{"formula": "PdSi2", "sg": "Fm-3m, cubic", "case": "on the lattice of NiSi2", "xc": "PBEsol", "remark": "without LO-TO splitting", "highest zone-center phonon [cm-1]": 391}